Calculated properties

Hf2SiAs3 (P-4m2) by PBEsol → N(E) within ~0.4 eV of EF 0.290 states/eV per atom
B2 MgSc (Pm-3m), point defect Sc_Mg^0, supercell size: 32 atoms by PBEsol → N(E) within ~0.4 eV of EF 1.235 states/eV per atom
Au2Pb (Fd-3m), Sb substituting for Pb, 1 in 8 by PBE (remark: doubtful: it includes the strain energy of another functional's geometry) → substitution energy E_sub 0.18 eV
platinum(IV) sulfide, two-dimensional (2D) nanosheet by revPBE → E_vac − E_VBM 6.13 eV
SnCuO2 (P4mm) by r2SCAN (remark: doubtful) → N(E) within ~0.4 eV of EF 0.343 states/eV per atom
GeSi2C2Sn (P3m1) by r²SCAN+D3(BJ)-ATM → ΔHf 0.35 eV per atom
L12 Fe3Pd(111) surface (Pm-3m), thickness t = 6.4 Å by vdW-DF (remark: doubtful: it includes the strain energy of another functional's geometry) → surface energy per unit area 1.79 J/m2
OsSbSe (P21/c), (001) surface, 5.9 Å film by PBEsol → surface energy per unit area 1.20 J/m2
InAs, (001) film, about 14 Å thick, with N for the outermost As by PBE → N(E) within ~0.2 eV of EF 0.683 states/eV per atom
manganese selenophosphate (C2/m), two-dimensional (2D) nanosheet, layer count 2 by rev-vdW-DF2 → energy of cleavage 0.30 J/m2
Al5As2PSb2 (C2) by WC (remark: doubtful: it includes the strain energy of another functional's geometry) → formation energy referenced to the C2 phases of Al5As3Sb2 and Al5P3Sb2 0.573 meV atom⁻¹
GaAlN2, slab cut parallel to the (11-20) plane, thickness ≈ 8 Å, Sc substituted for the outermost Ga by PBE → ⟨dNN⟩ 1.894 angstrom, thickness d from the bottommost to the topmost atom 6.756 angstrom, substituent–host nearest-neighbor distance in the film 2.026 angstrom
Co2FeAl(110) surface (Fm-3m), thickness t = 8.0 Å by PBE → N(E) within ~0.2 eV of EF 0.679 states/eV per atom, spin polarization near EF -24.59 %, largest on-site spin moment 2.642 μ_B
Si2CGe (R3m), point defect Ge_C^0 (site 1 of 2), 32-atom host supercell, chemical potentials taken from the elemental phases by LDA → formation energy 0.63 eV
HfVO4 (P21), (001) surface, 9.9 Å film by PBEsol → magnetic moment per atom 0.17 μB per atom
Ti4Al2CN (P-3m1), point defect Ga_Al, 12.5% Ga doping by PBEsol → N(E) within ~0.4 eV of EF 0.422 states/eV per atom
Pd3Ni (C2/c) by MACE-MPA-0 (machine-learned potential) → ΔHf 0.03 eV per atom
silver gallate(11-20) surface (P3m1), thickness t = 9.3 Å by PBE (remark: doubtful: the cells may differ in a second way, such as a distortion that only some of them made, so their differences needn't come from the stated change) → electron affinity (EA) 5.08 eV
alpha′-Ag3In (Pm-3m) by SevenNet-0 (machine-learned potential) → ΔHf -0.05 eV per atom
Li4CaPbTa4O14 (Cmmm) by PBE (remark: doubtful: it includes the strain energy of another functional's geometry) → formation energy referenced to the I4/mmm phases of Li2PbTa2O7 and Li2CaTa2O7 2.480 meV atom⁻¹
Cd3Zn2S3Te2 (P1) by PBEsol → unit-cell edge length a 4.182 angstrom, b-axis length 7.129 angstrom, length of lattice vector c 9.420 angstrom, density 5.306 g/cm^3, ⟨dNN⟩ 2.468 angstrom, average distance between Te and its 4 nearest neighbours 2.734 angstrom
SrCa3Pb12 (Im-3m) by PBEsol (remark: doubtful) → N(E) within ~0.4 eV of EF 0.459 states/eV per atom
rock-salt scandium mononitride(001) surface, thickness t = 18.1 Å by rev-vdW-DF2 → work function 3.90 eV
Ag3Pd (Pm-3m) by PET-MAD-S 1.6 (machine-learned potential) → mean atomic volume 16.7 A^3/atom
BaCa3Ti4O12 (Im-3m) by PBE → mean atomic volume 12.1 A^3/atom
Cd5ZnS3Se3 (P3m1), point defect V_Se^0 (site 2 of 3), 48-atom host supercell, chemical potentials taken from the elemental phases by PET-OMAD-S (machine-learned potential) → formation energy 2.51 eV
YRu2Si2 (I4/mmm), (100) surface, 4.1 Å film by r2SCAN → work function 4.37 eV
Pt2Se3Te (P3m1) by PBE+D3(BJ) → ΔHf -0.37 eV per atom
MnFe2 (Fmmm) by PBEsol → mean atomic volume 10.7 A^3/atom
SnSi2Ge3 (P3m1), neutral Sn-on-Ge antisite (site 1 of 6), 48-atom cell by LDA → calculated highest occupied to lowest unoccupied eigenvalue gap 0.000 eV
Ga4PAs2Sb (Cm) by PBE → Debye temperature from elastic constants 317.8 K
cobalt dichloride (P-3m1), two-dimensional (2D) nanosheet, layer count 3 by TPSS → electron affinity (EA) 5.61 eV